BaIr2Cd5 (No. 71), keeping the BaIr2In5 lattice by BEEF-vdW -> calculated band gap 0.00 eV
Ti2VSi3 (No. 38), (010) plane strained biaxially by -1% by DFT (r2SCAN) -> calculated band gap 0.00 eV
RuPdGe2Si2 (No. 166) by MVS -> calculated band gap 0.00 eV
Ca4Ni4Si3Ge (No. 146), +4.5% biaxial strain parallel to (0001), zero out-of-plane strain by OFR2 -> calculated band gap 0.00 eV
AuAlS2 (No. 122) by PBE0 -> calculated band gap 2.31 eV
InTlF6 (No. 148), keeping the InRhF6 lattice by DFT-LDA -> calculated band gap 2.64 eV
C8H6N2O2S4 (No. 2) by HSE06+D3(BJ) -> calculated band gap 1.93 eV
MgZn2Te3 (No. 9) by DD-RSH-CAM -> calculated band gap 2.71 eV
Y3AlTe6 (No. 148), at a pressure of 4 GPa by evGW@r²SCAN -> calculated band gap 0.91 eV
Ba3SrNi2Bi2O12 (P-4m2) by r²SCAN+rVV10 -> calculated band gap 0.00 eV
AlGeTaO6 (No. 102) by hybrid DFT (HSE06) -> calculated band gap 3.71 eV
YAuSi (P63/mmc), on the lattice of YCuSi by DFT (r2SCAN) -> calculated band gap 0.00 eV
AlB2N2P (No. 44) by hybrid DFT (HSE06) -> calculated band gap 0.00 eV
Ca2SiSe4 (No. 11) by M06 -> calculated band gap 3.63 eV
Zn4SSeTe2 (No. 115) by hybrid DFT (HSE06) -> calculated band gap 1.97 eV
In2GaAl2N5 (I-4m2) by hybrid DFT (HSE06) -> calculated band gap 2.09 eV